According to DFT (r2SCAN), Au2GaBS4 (I-4) has a formation enthalpy of -0.32 eV/atom.